Calculated properties

Formula; Symmetry; Method; Result
orthorhombic La2GeAs; Cmcm; r2SCAN+rVV10; "La 5d partial density of states at the Fermi level per eV per La atom 0.61; La 4f partial density of states at the Fermi level per eV per La atom 0.044; Ge 4s partial density of states at the Fermi level per eV per Ge atom 0.012; Ge 4p partial density of states at the Fermi level per eV per Ge atom 0.21; As 4s partial density of states at the Fermi level per eV per As atom 0.001; As 4p partial density of states at the Fermi level per eV per As atom 0.047"
tetragonal Ti2NiPt2CuZn2; P-4m2; DFT-r2SCAN; "Ti 3d partial density of states at the Fermi level per eV per Ti atom 1.08; Ni 3d partial density of states at the Fermi level per eV per Ni atom 0.58; Pt 5d partial density of states at the Fermi level per eV per Pt atom 0.22; Cu 3d partial density of states at the Fermi level per eV per Cu atom 0.20; Zn 3d partial density of states at the Fermi level per eV per Zn atom 0.008"
orthorhombic Ca3Ni2Si3 (calcium nickel silicide); Cmcm; DFT-r2SCAN; "Ca 3d partial density of states at the Fermi level per eV per Ca atom 0.43; Ni 3d partial density of states at the Fermi level per eV per Ni atom 0.50; Si 3p partial density of states at the Fermi level per eV per Si atom 0.58"
YAgZnGa2; I-4m2; DFT-r2SCAN; "Y 4d partial density of states at the Fermi level per eV per Y atom 0.66; Ag 4d partial density of states at the Fermi level per eV per Ag atom 0.062; Zn 3d partial density of states at the Fermi level per eV per Zn atom 0.012; Ga 4s partial density of states at the Fermi level per eV per Ga atom 0.036; Ga 4p partial density of states at the Fermi level per eV per Ga atom 0.32"
orthorhombic Ba-In-Bi compound Ba5In2Bi6; Pbam; r2SCAN+rVV10; "Ba 5d partial density of states at the Fermi level per eV per Ba atom 0.019; In 5s partial density of states at the Fermi level per eV per In atom 0.013; In 5p partial density of states at the Fermi level per eV per In atom 0.008; Bi 6s partial density of states at the Fermi level per eV per Bi atom 0.002; Bi 6p partial density of states at the Fermi level per eV per Bi atom 0.054"
orthorhombic HoCoGe (holmium cobalt germanide); Pnma; DFT-r2SCAN; "Ho 5d partial density of states at the Fermi level per eV per Ho atom 0.70; Co 3d partial density of states at the Fermi level per eV per Co atom 1.19; Ge 4s partial density of states at the Fermi level per eV per Ge atom 0.027; Ge 4p partial density of states at the Fermi level per eV per Ge atom 0.43"
La2NiPt4As3; P-4m2; DFT-r2SCAN; "La 5d partial density of states at the Fermi level per eV per La atom 0.54; La 4f partial density of states at the Fermi level per eV per La atom 0.096; Ni 3d partial density of states at the Fermi level per eV per Ni atom 1.63; Pt 5d partial density of states at the Fermi level per eV per Pt atom 0.44; As 4s partial density of states at the Fermi level per eV per As atom 0.037; As 4p partial density of states at the Fermi level per eV per As atom 0.35"
monoclinic SmNi2B2 (samarium nickel boride); C2/c; DFT-r2SCAN; "Sm 5d partial density of states at the Fermi level per eV per Sm atom 0.58; Ni 3d partial density of states at the Fermi level per eV per Ni atom 0.43; B 2p partial density of states at the Fermi level per eV per B atom 0.29"
cubic Zr-Ru-Pt-In compound ZrRuPtIn; F-43m; DFT-r2SCAN; "Zr 4d partial density of states at the Fermi level per eV per Zr atom 0.39; Ru 4d partial density of states at the Fermi level per eV per Ru atom 0.46; Pt 5d partial density of states at the Fermi level per eV per Pt atom 0.31; In 5s partial density of states at the Fermi level per eV per In atom 0.032; In 5p partial density of states at the Fermi level per eV per In atom 0.21"
TiNb2Sn; P4/mmm; DFT-r2SCAN; "Ti 3d partial density of states at the Fermi level per eV per Ti atom 1.04; Nb 4d partial density of states at the Fermi level per eV per Nb atom 0.68; Sn 5s partial density of states at the Fermi level per eV per Sn atom 0.003; Sn 5p partial density of states at the Fermi level per eV per Sn atom 0.11"
tetragonal Sc-Ni-Ir compound Sc3NiIr2; P4/mmm; DFT-r2SCAN; "Sc 3d partial density of states at the Fermi level per eV per Sc atom 0.29; Ni 3d partial density of states at the Fermi level per eV per Ni atom 0.54; Ir 5d partial density of states at the Fermi level per eV per Ir atom 0.25"
Tb4FeGa6Ge6; Im-3m; DFT-r2SCAN; "Tb 5d partial density of states at the Fermi level per eV per Tb atom 0.34; Fe 3d partial density of states at the Fermi level per eV per Fe atom 0.77; Ga 4s partial density of states at the Fermi level per eV per Ga atom 0.064; Ga 4p partial density of states at the Fermi level per eV per Ga atom 0.16; Ge 4s partial density of states at the Fermi level per eV per Ge atom 0.052; Ge 4p partial density of states at the Fermi level per eV per Ge atom 0.23"